First-principles data

tetragonal W-Mo compound W$_{2}$Mo (space group I4/mmm, tetragonal) | PBEsol+DMFT | largest lasting moment of a d shell in the paramagnet 0.056 μB | largest instantaneous moment of a d shell 1.715 μB | mass enhancement of the quasiparticles 1.031
Zr$_{4}$SnSe$_{10}$ (zirconium tin selenide), zirconium-site scandium (site 1 of 2) in a sheet, x_Sc = 12.5% | DFT-HSE06 | computed widest gap near the Fermi level 0.937 eV | computed gap between filled and empty levels 0.000 eV